ordered Mg0.4Cd0.6S (space group I-4m2), cell parameters taken from Mg2Cd3Se5
functional: DFT (r2SCAN)
average nearest-neighbour interatomic distance: 2.606 angstrom
average S-site bond length (4 nearest neighbors): 2.623 angstrom